4H-SiC in P63mc, C on Si's site next to Ti on Si's site, 4H polytype, charge 0, C1 symmetry, local vibrational mode: the 4th highest of 5 found about its light atoms, mostly of atoms other than the defect's C, in a phonon gap by r²SCAN (remark: the defect has a further local mode, which wasn't calculated) → fractional contribution to the mode kinetic energy from one C neighbor 1.63 Å from the defect's C 0.35, fractional contribution to the mode kinetic energy from one C neighbor 1.66 Å from the defect's C 0.16, fractional contribution to the mode kinetic energy from one C neighbor 1.69 Å from the defect's C 0.12, fraction of the mode's kinetic energy on a nearby Ti atom 0.04, fraction of the mode's kinetic energy on a nearby C atom 0.04, fractional contribution to the mode kinetic energy from one C neighbor 1.70 Å from the defect's C 0.04